Simulation summary

* clean (110) surface of tungsten, surface W atom (bonded to H and 10 W, and to Cl of the adsorbate; level with the adsorbate-free surface's top heavy atom) beside reacted HCl (split into Cl (on W) and H (on W)), adsorbate coverage of 0.88 per nm²: r2SCAN on r2SCAN+rVV10 geometries (remark: other products may be lower) Bader charge of W (ground state) 0.24 e, Bader charge of W (with the core hole, counting its charge) -0.32 e